1. Hf-substituted perovskite CaTiO3 (1 Hf on Ti sites per 8 formula units), stress-free, space group P1, pseudocubic axes a ≤ b ≤ c: GGA-PBEsol (remark: not checked against measurements; functionals disagree on how polar it is; includes local shifts around the defects) average polar displacement of Ti along a 0.001 Å, average polar displacement of Ti along b 0.046 Å, average polar displacement of Ti along c 0.049 Å
2. (La, Al) co-doped Ruddlesden-Popper Sr4Ti3O10 (2 La on Sr sites and 2 Al on Ti sites per 2 formula units), lowest arrangement found, stress-free, space group P1, the ideal Ruddlesden-Popper cell's axes a ≤ b: LDA (remark: not checked against measurements; functionals disagree on whether it's polar; its symmetry isn't settled; includes local shifts around the defects) average polar displacement of Ti along a 0.000 Å, average polar displacement of Ti along b 0.000 Å, average polar displacement of Ti along c 0.014 Å
3. TiO2 in the rutile structure with Sn occupying 1 of the Ti sites in 8 formula units, coherent (110) epilayer on IrO2, space group P1, axes referred to the ideal rutile cell, a ≤ b: GGA-PBEsol (remark: not checked against measurements; undoped rutile TiO2 comes out much too soft; includes local shifts around the defects) average polar displacement of Ti along a 0.031 Å, average polar displacement of Ti along b 0.005 Å, average polar displacement of Ti along c 0.093 Å
4. TiO2 in the rutile structure with Ge occupying 6 of the Ti sites in 8 formula units, Imm2, one SQS realization at zero stress, a ≤ b in the ideal rutile setting: r2SCAN+rVV10 (remark: not checked against measurements; undoped rutile TiO2 comes out much too soft; includes local shifts around the defects) average polar displacement of Ti along a 0.000 Å, average polar displacement of Ti along b 0.000 Å, average polar displacement of Ti along c 0.002 Å, point-charge polarization with formal ionic charges 0.6 μC/cm²
5. rutile TiO2 with 1 Hf for Ti in 8 formula units, (110) film clamped to the lattice of RuO2, space group Cm, the ideal rutile cell's axes a ≤ b: r2SCAN+rVV10 (remark: not checked against measurements; functionals disagree on how polar it is; for one orientation of the dopants; its symmetry isn't settled; undoped rutile TiO2 comes out much too soft; includes local shifts around the defects) average polar displacement of Ti along a 0.012 Å, average polar displacement of Ti along b 0.012 Å, average polar displacement of Ti along c 0.037 Å
6. anatase TiO2 with 1 Ga for Ti and 1 Cl for O in 16 formula units, lowest arrangement found, stress-free, space group P1, the ideal anatase cell's axes a ≤ b: LDA (remark: not checked against measurements; includes local shifts around the defects) average polar displacement of Ti along a 0.026 Å, average polar displacement of Ti along b 0.027 Å, average polar displacement of Ti along c 0.019 Å
7. Ba-substituted perovskite SrTiO3 (4 Ba on Sr sites per 8 formula units), one quasi-random cell, (001) film clamped to the lattice of SrVO3, space group P42mc, pseudocubic axes a ≤ b: r2SCAN+rVV10 (remark: not checked against measurements; for one orientation of the dopants; omits the quantum motion that keeps real SrTiO3 non-polar; includes local shifts around the defects) average polar displacement of Ti along a 0.000 Å, average polar displacement of Ti along b 0.000 Å, average polar displacement of Ti along c 0.254 Å
8. Al/Cl co-substituted rutile TiO2 (1 Ti-site Al and 1 O-site Cl per 16 f.u.), lowest-energy configuration found, relaxed to zero stress, space group Cm, parent rutile axes with a ≤ b: LDA (remark: not checked against measurements; the rutile cell can't hold a distortion that may lower it; undoped rutile TiO2 comes out much too soft; includes local shifts around the defects) average polar displacement of Ti along a 0.012 Å, average polar displacement of Ti along b 0.012 Å, average polar displacement of Ti along c 0.023 Å
9. TiO2 in the rutile structure with Zr occupying 1 of the Ti sites in 8 formula units, P1 phase, epitaxially strained in the (101) plane to match SnO2, axes of the ideal rutile parent cell: r2SCAN+rVV10 (remark: not checked against measurements; for one orientation of the dopants; undoped rutile TiO2 comes out much too soft; includes local shifts around the defects) average polar displacement of Ti along a 0.032 Å, average polar displacement of Ti along b 0.024 Å, average polar displacement of Ti along c 0.011 Å
10. Ce-doped anatase TiO2 (3 Ce replacing Ti per 8 f.u.), P1, one SQS, σij = 0, ideal anatase frame with a ≤ b: GGA-PBEsol (remark: not checked against measurements; the anatase cell is probably only metastable; the anatase cell is partly reconstructed; functionals give different forms of the anatase cell; functionals disagree on how polar it is; includes local shifts around the defects) average polar displacement of Ti along a 0.057 Å, average polar displacement of Ti along b 0.073 Å, average polar displacement of Ti along c 0.006 Å, point-charge polarization with formal ionic charges 7.1 μC/cm²
11. TiO2 (anatase, 8 f.u.) with Ti partially replaced by 2 In and 1 Mo, most stable configuration found, fully relaxed cell, P1 symmetry, ideal anatase axes with a ≤ b: GGA-PBEsol (remark: not checked against measurements; includes local shifts around the defects) average polar displacement of Ti along a 0.023 Å, average polar displacement of Ti along b 0.039 Å, average polar displacement of Ti along c 0.060 Å
12. rutile TiO2 with 1 Ga for Ti and 1 interstitial H in 16 formula units, lowest arrangement found, stress-free, space group P1, the ideal rutile cell's axes a ≤ b: LDA (remark: not checked against measurements; the rutile cell can't hold a distortion that may lower it; undoped rutile TiO2 comes out much too soft; includes local shifts around the defects) average polar displacement of Ti along a 0.003 Å, average polar displacement of Ti along b 0.014 Å, average polar displacement of Ti along c 0.010 Å, point-charge polarization with formal ionic charges 2.5 μC/cm²
13. Ca-substituted perovskite SrTiO3 (4 Ca on Sr sites per 8 formula units), epitaxial (001) film, in-plane biaxial strain of -1%, single quasirandom supercell in space group Pm, a ≤ b in pseudocubic notation: GGA-PBEsol (remark: not checked against measurements; the perovskite cell's tilts and polarity may come from its cation order; for one orientation of the dopants; omits the quantum motion that keeps real SrTiO3 non-polar; includes local shifts around the defects) average polar displacement of Ti along a 0.000 Å, average polar displacement of Ti along b 0.009 Å, average polar displacement of Ti along c 0.115 Å
14. periodic stack of TiO2 and GeO2 (110) layers sharing one rutile lattice, 1 and 1 cation planes in turn, stress-free, space group Pmm2, the ideal rutile cell's axes a ≤ b: GGA-PBEsol (remark: not checked against measurements; functionals disagree on whether it's polar; undoped rutile TiO2 comes out much too soft) average polar displacement of Ti along a 0.000 Å, average polar displacement of Ti along b 0.000 Å, average polar displacement of Ti along c 0.033 Å
15. Ba/F co-substituted rutile TiO2 (1 Ti-site Ba and 2 O-site F per 16 f.u.), lowest in energy of the arrangements tried, relaxed to σij = 0, P1 space group, indexed on the ideal rutile cell with a ≤ b: GGA-PBEsol (remark: not checked against measurements; the rutile cell is partly reconstructed; the rutile cell can't hold a distortion that may lower it; undoped rutile TiO2 comes out much too soft; includes local shifts around the defects) average polar displacement of Ti along a 0.007 Å, average polar displacement of Ti along b 0.074 Å, average polar displacement of Ti along c 0.043 Å
16. anatase polymorph of TiO2 with substitution of 1 Ti by Sc and 1 O by Cl in every 8 formula units, lowest-energy configuration found, zero stress, space group Cm, ideal anatase axes with a ≤ b: LDA (remark: not checked against measurements; functionals give different space groups; includes local shifts around the defects) average polar displacement of Ti along a 0.068 Å, average polar displacement of Ti along b 0.000 Å, average polar displacement of Ti along c 0.018 Å